DFT results

| crystal | system | functional | remark | ΔE_bulk of the parent phase relative to the m-phase (P21/c) [meV per cation] |
|---|---|---|---|---|
| freestanding (110)-oriented tetragonal HfO2 (P42/nmc) thin film with a thickness of 6 cation layers | indices referred to a 3.6 × 3.6 × 5.2 Å cell, 1 × (2 N substituting for 3 O) per 26 Å² surface cell on each side | one-shot HSE06 on r²SCAN+rVV10 orbitals and geometries | not checked against measurements | 155.5 |
| a free-standing (101) film of 8 cation layers cut from polar orthorhombic (Pca21) ZrO2 | polar axis c, with 2 × (O replaced by 2 F) on each face per 37 Å² cell | r²SCAN on r²SCAN+rVV10 geometries | not checked against measurements | 50.0 |
| a free-standing (112) film of 3 cation layers cut from tetragonal (P42/nmc) Hf0.5Zr0.5O2 | indexed on a 3.6 × 3.6 × 5.2 Å cell, Hf and Zr in alternate planes, bare, held to its symmetry | r²SCAN on r²SCAN+rVV10 geometries | not checked against measurements | 114.1 |